Crystal; Space group; Case; Method; Energy relative to the P3m1 structure [meV/atom]
6H-SiC; P63mc, hexagonal; relaxed from P63mc polymorph 2; Vashishta (force field); 1.35